c-silicon, Zn–Co defect pair (Zn_Si–Co_i), charge -1, spin 1, about C3v symmetry, nucleus: Si with 4 Si at 2.34 to 2.37 Å, 4.44 Å from the atom with the most spin, mean of 6 alike by r²SCAN on HSE06 geometries (remark: the isotropic part lacks core polarization) -> isotropic ²⁹Si hyperfine coupling a -6.34 MHz, axial ²⁹Si hyperfine coupling b (A∥ = a + 2b) -0.65 MHz
4H-SiC [P63mc], Mg on Si's site next to P on C's site, 4H polytype, charge +1, spin 1, on the quasi-cubic site of C and the quasi-cubic site of Si, about Cs symmetry, nucleus: Si with 4 C at 1.85 to 1.88 Å, 1.85 Å from the atom with the most spin, mean of 2 alike, the lower in isotropic coupling's size of 2 such by DD-PBE0 on HSE06 geometries (remark: the isotropic part lacks core polarization) -> isotropic ²⁹Si hyperfine coupling a 13.0 MHz, axial ²⁹Si hyperfine coupling b (A∥ = a + 2b) -0.15 MHz
zincblende Si0.5Ge0.5, Ag replacing Si (AgSi), an ordered alloy, charge +1, spin 1, about Cs symmetry, nucleus: Si with 4 Ge at 2.37 to 2.40 Å, 4.72 Å from the atom with the most spin, mean of 2 alike by DD-PBE0 on HSE06 geometries (remark: the isotropic part lacks core polarization) -> isotropic ²⁹Si hyperfine coupling a -2.07 MHz, axial ²⁹Si hyperfine coupling b (A∥ = a + 2b) -2.03 MHz
beta-silicon nitride, B–Hf defect pair (BSi–HfSi), charge 0, spin 1/2, about Cs symmetry, nucleus: Si with 4 N at 1.73 to 1.76 Å, 3.2 Å from the atom with the most spin, mean of 2 alike by HSE06 (remark: the isotropic part lacks core polarization) -> isotropic ²⁹Si hyperfine coupling a 4.89 MHz, axial ²⁹Si hyperfine coupling b (A∥ = a + 2b) -0.60 MHz